Computed values

diamond cubic Si, H interstitial, q = +1 | r2SCAN + T-matrix (remark: not checked against measurements; rough, as an atom is too loosely held to be harmonic) | lowest resonant phonon-scattering frequency (sharp or broad, from the scattering phase shifts): 3.0 THz
amorphous Si₃N₄ with surface NH₂ (4.3 nm⁻²) and NH (4.3 nm⁻²), band of the C-H stretch of CH3 bonded to N (the 3rd highest in wavenumber of 3 such; one mode per cell) at the reacting site after the step N-H* + Hf(NMe2)4 → N-Hf(NMe2)3* + HNMe2, cell covering 1.2 square nanometres | r2SCAN+rVV10 (remark: not checked against measurements; one small patch, and a learned potential made the glass; the product may have lower forms) | infrared intensity (per cell, field normal to the surface): 0.0 km/mol
non-crystalline In–Ga–Zn oxide with [In]:[Ga]:[Zn] = 1:3:2, O atom (bonded to 3 Ga at 1.83 to 2.00 Å), pristine, quenched model 6 | r2SCAN (remark: such values missed their lab check; a learned potential made the glass) | quadrupole coupling C_Q of ¹⁷O: 3.80 MHz | field-gradient asymmetry η: 0.83
normal Al–O bond near the Al₂O₃/Si interface on the (001) face, 1.8 Å into the amorphous Al2O3 from interface 1, the upper (001) face of Si against Al2O3, total charge 0, reaction: Al-O + H2 → Al-H + H-O | RPBE + transition-state theory with a kT/h prefactor (remark: one path at one site in one model; not checked against measurements) | log10 of the zero-point-corrected forward rate per second (at 125 °C): -6.4 | log10 of the zero-point-corrected forward rate per second (at 400 °C): 1.7 | log10 of the zero-point-corrected reverse rate per second (at 125 °C): 7.7 | log10 of the zero-point-corrected reverse rate per second (at 400 °C): 10.1
H₂* → 2 H* on PF₃-precovered Ru(0001) (2.9 PF₃/nm²), 1.02 nm² of surface per periodic cell | rev-vdW-DF2 | H-H distance in the transition state (breaking bond): 1.21 Å | magnitude of the transition state's imaginary frequency (rigid slab): 778 cm-1 | net Bader charge on the adsorbate in the transition state: -0.11 e
α-quartz SiO₂(0001) with 9.7 geminal silanols per nm² after substituting Cl for 9.7 OH per nm², one impact of a neutral 25 eV Ar atom, 0° incidence (along the normal), aimed 0.1 Å from the top Si atom, passing an Cl 1.5 Å above the top at 1.31 Å and an Si at the top at 0.10 Å, slab temperature 0 K | r2SCAN molecular dynamics (remark: one trajectory, not a mean) | greatest depth of the Ar (below the host's highest atom, negative above it): -1.49 Å | closest approach of the projectile to any Cl atom: 1.90 Å | closest approach of the projectile to any O atom: 2.27 Å | closest approach of the projectile to any Si atom: 1.93 Å | greatest recoil energy of any of the slab's Si atoms: 1.98 eV | greatest recoil energy of any of the slab's O atoms: 0.59 eV
an As vacancy near the interface of Al2O3 on In0.5Ga0.5As(110), 9.1 Å into the In0.5Ga0.5As from interface 2, the lower (110) face of In0.5Ga0.5As against Al2O3, at a site bonded to 2 Ga + 2 In | HSE06 (remark: one site in one model; the defect moves or rebonds away from this site; this method missed its lab check) | effective correlation energy U (charge -2): -0.17 eV
InGaZnO₄ (amorphous, quench rate = 3 K/ps), O atom (bonded to 1 In, 2 Ga and 1 Zn; 2.99 Å from the defect) at an O vacancy with one H 2.9 Å away (charge -1; as H on metal; the missing O was bonded to 3 In; the metals nearest to the vacant site are In at 1.9 Å, In at 1.9 Å, In at 2.0 Å, Zn at 2.9 Å and Ga at 3.5 Å) | HSE06 on r2SCAN geometries (remark: such values missed their lab check; a learned potential made the glass; metals trap two of the electrons, and in HSE06 such forms are almost never as stable as charge +1; includes a lasting rearrangement of the glass) | quadrupole coupling C_Q of ¹⁷O: -2.34 MHz